Simulation summary

Formula, Symmetry, System, Functional, Remark, Result
Al4NiPt2Rh, Imm2, -2.4% [010] uniaxial strain, r2SCAN+rVV10+SOC, -, DOS within ~0.4 eV of EF 0.410 states/eV per atom
TiRu6Al, Pmm2, -, r2SCAN meta-GGA, -, DOS within ~0.2 eV of EF 0.898 states/eV per atom
AgBiSr2, P4/mmm, "initial symmetry P4/mmm, configuration 2", rSCAN, doubtful: it includes the strain energy of another functional's geometry, energy relative to the P4/mmm (form 1) phase -64.07 meV/atom
Si2H2Cl4, P21/c, -, r2SCAN+rVV10, -, Si-site bond distance averaged over the first neighbor shell 1.475 Å
CaFeS6Sc2, R-3, -, SCAN, -, net magnetization 0.20 μB/atom
TaNbVN3, P3m1, +1.5% biaxial strain in the (0001) plane, HSE06 hybrid DFT, -, average volume per atom 10.2 Å³/atom
NiReS4, Cmmm, -, PET-OMat-S (machine-learned potential), without LO-TO splitting, ω_max(Γ) 411 cm-1
Ga2S2Te, R-3m, -, rev-vdW-DF2, -, formation energy -0.45 eV atom⁻¹
In3Ga2As2Sb3, C2, -, DFT (PBEsol), -, average volume per atom 29.5 Å³/atom
BCoMgPd2, P4/mmm, -, PBEsol+DMFT, -, max. long-lived d moment (PM state) 0.483 Bohr magnetons; maximum equal-time d-shell moment 1.417 Bohr magnetons; quasiparticle mass enhancement 2.142
CdMgTe2, Amm2, +3% [010] uniaxial strain, DFT (PBEsol), -, calculated VBM–CBM gap 1.35 eV
MgPd2Si2Sr, P-3m1, -, DFT (PBEsol), -, formation energy -0.70 eV atom⁻¹